DFT results

* Mg12Zn2In3Ga intermetallic (No. 174): DFT (r2SCAN) heat of formation -0.11 eV per atom
* Ta6InSn intermetallic (No. 200): DFT-PBEsol heat of formation 0.02 eV per atom
* TeAsI (No. 11): rMS-RPBEl (remark: doubtful: it includes the strain energy of another functional's geometry) heat of formation -0.09 eV per atom
* HfTiTaPd intermetallic (No. 99): hybrid DFT (HSE06) (remark: doubtful: it includes the strain energy of another functional's geometry) heat of formation -0.34 eV per atom